DFT results

MS2 gives FeO₃Si orthopyroxene a spin moment of Fe of 3.44 μB.
Experiment gives Cl2Fe (R-3m) an ordered moment of 4.5 μB (rhombohedral, for Fe, neutron diffraction). PBE+D3 gives CdCl2-type Cl₂Fe (remark: D3 may have made this false) a spin moment of Fe of 3.47 μB.
LDA gives Fe₄O₅ (Cmcm) a spin moment of Fe of 3.07 μB and a spin moment of O of 0.04 μB.
revTPSS predicts that Fe₄LaSb₁₂ (Im-3) has a spin moment of Fe of 0.32 μB.